r2SCAN meta-GGA gives the neutral Au vacancy in Sr₂AuSb (space group Fm3̄m) (32-atom supercell, elemental reference states) a formation energy of 1.14 eV.

DFT (PBEsol) predicts that a neutral native N interstitial in Ba₃RuN₃ (space group P6₃/m) (28-atom supercell, elemental reference states) has a formation energy of -0.20 eV.

r2SCAN meta-GGA gives a neutral V vacancy (next to 8 V) in V8Rh (space group I4/mmm) (27-atom cell, Rh-rich) a formation energy of 2.72 eV.

r2SCAN meta-GGA gives neutral antisite Ag on the Ni sublattice in Ni₂AgZnF₈ (space group Cmmm) (24-atom supercell, elemental reference states) (remark: not the ground state; doubtful) a formation energy of 2.94 eV.

HSE06+D3(BJ) gives the neutral Te vacancy (site 1 of 2) in Sb₄Te₂Se (space group C2/m) (42-atom supercell, elemental reference states) (remark: doubtful: it includes the strain energy of another functional's geometry) a formation energy of 2.18 eV.

rSCAN predicts that neutral O in an interstitial position in NaBe₄As₃ (space group R3̄m) (32-atom supercell, elemental reference states) (remark: doubtful: it includes the strain energy of another functional's geometry) has a formation energy of -2.31 eV.

r2SCAN meta-GGA predicts that neutral antisite Pt on the Ru sublattice in RuCo₂PtAl₄ (space group Cmmm) (32-atom supercell, elemental reference states) has a formation energy of -0.90 eV.

r2SCAN meta-GGA predicts that neutral B in an interstitial position in Ti₃ZnN (space group Pm3̄m) (35-atom supercell, elemental reference states) has a formation energy of 0.29 eV.

DFT (PBEsol) gives the neutral Al vacancy (next to 6 Al, 2 Nb and 4 Ti) in Ti₃Nb₃Al₁₀ (space group Cmmm) (32-atom supercell, elemental reference states) a formation energy of 2.55 eV.

PET-MAD-S 1.6 (machine-learned potential) predicts that a neutral As vacancy (site 1 of 2) in La4BiAs2Se (space group P2/m) (32-atom cell, from the pure elements) has a formation energy of 4.34 eV.

PET-OMat-S+D3(BJ) (machine-learned potential) predicts that the neutral Sn vacancy in AgCuHgSnTe₄ (space group I4̄) (32-atom supercell, elemental reference states) has a formation energy of 1.98 eV.

r2SCAN meta-GGA gives a neutral W-on-Ti antisite in TiWB2 (space group Amm2) (28-atom cell, from the pure elements) a formation energy of 1.46 eV.

DFT (PBEsol) gives a neutral Sn-on-Hf antisite in Hf2Fe3Sn (space group P63/mmc) (36-atom cell, from the pure elements) a formation energy of 1.16 eV.

HSE06 hybrid DFT predicts that neutral antisite Al on the Co sublattice in TaCoAl₂ (space group P4/mmm) (32-atom supercell, elemental reference states) (remark: doubtful: it includes the strain energy of another functional's geometry) has a formation energy of -0.16 eV.

HSE06+D3(BJ) predicts that the neutral Sn vacancy (site 1 of 3) in Zr₂Sn₃S₃Se₇ (space group P1) (30-atom supercell, elemental reference states) (remark: doubtful: it includes the strain energy of another functional's geometry) has a formation energy of 5.31 eV.

rev-vdW-DF2 gives a neutral S vacancy (site 1 of 4) in Cd3S2Te (space group Cm) (36-atom cell, from the pure elements) (remark: doubtful: it includes the strain energy of another functional's geometry) a formation energy of 2.65 eV.

r2SCAN meta-GGA gives the neutral Mg vacancy (next to 5 Mg, 8 Ni and 1 Sc) in Mg₃ScNi₄ (space group P4/mmm) (32-atom supercell, elemental reference states) a formation energy of 2.26 eV.

DFT-LDA predicts that the neutral K vacancy in K₂CuP (space group Cmcm) (32-atom supercell, elemental reference states) (remark: doubtful: it includes the strain energy of another functional's geometry) has a formation energy of 1.52 eV.

HSE06 hybrid DFT predicts that neutral N in an interstitial position in MgRh₄Ge₆ (space group I4̄2m) (33-atom supercell, elemental reference states) (remark: doubtful: it includes the strain energy of another functional's geometry) has a formation energy of 1.87 eV.

r2SCAN meta-GGA gives a neutral Co-on-Al antisite (next to 3 Al, 12 Co and 1 Ti) in TiWCo8Al2 (space group P3m1) (36-atom cell, from the pure elements) a formation energy of 0.91 eV.

DFT (PBEsol) predicts that neutral O in an interstitial position in Ta₄Nb₃VC₈ (space group P2/m) (32-atom supercell, elemental reference states) has a formation energy of 2.17 eV.

r2SCAN meta-GGA predicts that the neutral Ni vacancy (site 2 of 3) in Ir₂Co₅Ni₃ (space group Cm) (30-atom supercell, elemental reference states) has a formation energy of 1.74 eV.

r2SCAN meta-GGA predicts that a neutral C interstitial in Pd8Si2P (space group P-1) (33-atom cell, from the pure elements) has a formation energy of 2.70 eV.

r2SCAN meta-GGA gives neutral antisite Au on the Sb sublattice in AuSnSb₂ (space group I4̄2d) (32-atom supercell, elemental reference states) a formation energy of 0.79 eV.

r2SCAN+D3(BJ)-ATM predicts that a neutral native Se interstitial in CaCu₂Sb₂O₄Se₂ (space group I4/mmm) (44-atom supercell, elemental reference states) (remark: doubtful: it includes the strain energy of another functional's geometry) has a formation energy of 1.58 eV.

PET-OMat-S (machine-learned potential) gives neutral antisite Pd on the Rh sublattice (site 2 of 3) in Y₆Rh₅Pd (space group Cmmm) (36-atom supercell, elemental reference states) a formation energy of -0.09 eV.

SG4 gives a neutral Sn-on-Cu antisite (site 3 of 3) in NiAu4Cu3Sn4 (space group Pmmm) (24-atom cell, from the pure elements) (remark: doubtful: it includes the strain energy of another functional's geometry) a formation energy of 0.70 eV.

HSE06 hybrid DFT gives a neutral Te vacancy (site 6 of 6) in CdZn3STe3 (space group Pm) (32-atom cell, from the pure elements) (remark: doubtful: it includes the strain energy of another functional's geometry) a formation energy of 3.41 eV.

r2SCAN meta-GGA predicts that neutral antisite Se on the Pb sublattice (site 2 of 2) in MgPb₂Sn₂Se₅ (space group Imm2) (30-atom supercell, elemental reference states) has a formation energy of 2.07 eV.

r2SCAN meta-GGA gives the neutral S vacancy (4-fold site) in NaCdSbS₃ (space group C2/c) (24-atom supercell, elemental reference states) a formation energy of 1.97 eV.

MACE-MPA-0 (machine-learned potential) predicts that the neutral Pb vacancy (site 1 of 4) in Pb₇STe₆ (space group P1̄) (28-atom supercell, elemental reference states) has a formation energy of 1.44 eV.

DFT-LDA predicts that the neutral N vacancy (next to 3 Y and 3 Zr) in Y₂Zr₂N₃ (space group P1̄) (35-atom supercell, elemental reference states) (remark: doubtful: it includes the strain energy of another functional's geometry) has a formation energy of 5.03 eV.